Calculated properties

According to LAK on r2SCAN geometries, an O atom (bonded to 3 In; 3.82 Å from the defect) at an O vacancy holding one H (charge -1; as H on metal; the missing O was bonded to 2 In and 2 Zn; nearest metals In at 1.3 Å, In at 1.7 Å, In at 2.8 Å, Zn at 3.8 Å and Ga at 3.8 Å) in In-Ga-Zn oxide (amorphous, 3:1:2 metal atomic ratio) (remark: such values missed their lab check; a learned potential made the glass; metals trap two of the electrons, and in HSE06 such forms are almost never as stable as charge +1) has a nuclear quadrupole coupling constant C_Q of ¹⁷O of 4.25 MHz.
At the r2SCAN-D4//ωB97X-D3(BJ) level, the HfI3 + I⁻ channel of DEA to gaseous HfI4 (remark: not checked against measurements) shows a thermochemical threshold at 0 K of 0.69 eV.
According to r2SCAN meta-GGA, an O atom (bonded to 2 In and 2 Zn at 1.97 to 2.30 Å) in indium zinc oxide (amorphous, 1 In per 1 Zn) (undefected host, quenched structure no. 4) (remark: such values missed their lab check; a learned potential made the glass) has a nuclear quadrupole coupling constant C_Q of ¹⁷O of 2.09 MHz and an electric field gradient asymmetry parameter of 0.62.
At the r2SCAN meta-GGA level, interstitial H near the interface of SiO2 on Si0.75Ge0.25(001) strained to Si (depth 8.3 Å in Si0.75Ge0.25 from interface 1, 1 Ge + 1 Si neighbours for q = +1, 1 Si for q = -1) (remark: one site in one model; the same calculation in HSE06 missed its lab check) shows a (+1/-1) charge transition level above the VBM of Si0.75Ge0.25 of 0.25 eV.
According to RPBE + Boltzmann transport, V2B3 in Cmcm (remark: the same calculation in r2SCAN missed its lab check) has a phonon-limited electrical resistivity along a at 373 K of 18.9 uOhm cm, a b-axis phonon-limited resistivity at 373 K of 23.9 uOhm cm, a phonon-limited electrical resistivity along c at 373 K of 14.9 uOhm cm and an orientationally averaged phonon-limited resistivity at 373 K of 18.5 uOhm cm.
According to a collision-limit estimate on PBE0-D3(BJ), the gas-phase reaction SnHCl3 → SnCl3 + H (remark: not checked against measurements) has an upper limit of log10 k∞ (k∞ in s⁻¹) at 200 °C of -13.8, an upper limit of log10 k∞ (k∞ in s⁻¹) at 300 °C of -8.5 and an upper limit of log10 k∞ (k∞ in s⁻¹) at 400 °C of -4.7.
At the r2SCAN-D4//ωB97X-D3(BJ) level, the gas-phase dissociative ionization e⁻ + MgH(vinyl) → MgH⁺ + C2H3 + 2 e⁻ (remark: not checked against measurements) shows a thermochemical threshold at 0 K of 9.85 eV.
According to r2SCAN-D4//ωB97X-D3(BJ), gaseous TeH (name: tellurium monohydride) (remark: not checked against measurements) has a vertical ionisation energy (VIE) of 9.06 eV, an IE_ad of 9.06 eV, a vertical electron affinity of 1.98 eV and a negative-ion vertical detachment energy of 1.98 eV.
According to r2SCAN+rVV10, the reaction HfCp(NMe2)3 → C11H22HfN3* + H* (by C-H scission; HfCp(NMe2)3 = (cyclopentadienyl)tris(dimethylamido)hafnium) at a full inhibitor layer of acetylacetone (enol) (bound by Hacac → C5H7O2* + ½ H2; 2.7 per nm²) on clean W(110) (1.48 nm² of surface per supercell) has a Bader charge of the reacting W atom at the transition state of 0.21 e, a Bader charge of the reacting C atom at the transition state of 0.54 e and a Bader charge of the reacting H atom at the transition state of -0.31 e.
According to scalar-relativistic Hartree-Fock, the scandium–zirconium neutral-atom pair in isolation (state: lowest found, energy reference: free atoms) (remark: not checked against measurements) has an E_int at R = 0.25 Å of 8904.4 eV, an E_int at R = 0.3 Å of 5886.8 eV, an E_int at R = 0.35 Å of 4067.0 eV, an E_int at R = 0.4 Å of 2799.1 eV, an E_int at R = 0.45 Å of 1996.9 eV and an E_int at R = 0.5 Å of 1474.2 eV.
According to HSE06 on r2SCAN geometries, the nearest metal to an H on metal at an O vacancy holding two H (charge 0) in indium gallium oxide (amorphous, 1 In per 1 Ga) (remark: such values missed their lab check; a learned potential made the glass; some sites include a lasting rearrangement of the glass) has an average magnitude of C_Q(⁷¹Ga) over 6 such Ga sites of 20.6 MHz, a minimum magnitude of C_Q(⁷¹Ga) over 6 such Ga sites of 12.7 MHz, a maximum magnitude of C_Q(⁷¹Ga) over 6 such Ga sites of 31.9 MHz and a 1σ width of the distribution of ⁷¹Ga quadrupolar coupling magnitudes C_Q over 6 sites where that atom is gallium of 6.6 MHz.
According to DFT (PBEsol), interstitial F at the Σ7 (321)[-111] symmetric tilt grain boundary in CsCl-type NiAl (solute coverage of one atom per 0.92 nm²) (remark: not checked against measurements) has an interstitial segregation energy from bulk NiAl at the lowest-energy segregation site (negative if exothermic) of -1.76 eV.